First-principles data

1. diamond (C), (S(C)–Al(C)) defect complex, charge 0, spin 1/2, about Cs symmetry, nucleus: C with 4 C at 1.51 to 1.55 Å, 3.92 Å from the atom with the most spin, mean of 2 alike: HSE06 ¹³C isotropic hyperfine parameter a_iso 30.3 MHz, ¹³C anisotropic hyperfine parameter b (A∥ = a + 2b) 1.88 MHz, net spin within the atom's Voronoi cell 0.021 electrons, local s-channel spin population (PAW-sphere projection) 0.004 electrons, integrated p spin density inside the atomic PAW sphere 0.008 electrons
2. 4H-SiC (space group P63mc), Be(C), 4H polytype, charge +3, spin 1/2, on the quasi-cubic site of C, about C1 symmetry, nucleus: C with 1 Be at 1.83 Å and 4 Si at 1.89 to 1.95 Å, 4.94 Å from the atom with the most spin: PBEsol on HSE06 geometries ¹³C isotropic hyperfine parameter a_iso 31.9 MHz, ¹³C anisotropic hyperfine parameter b (A∥ = a + 2b) 6.02 MHz, net spin within the atom's Voronoi cell 0.065 electrons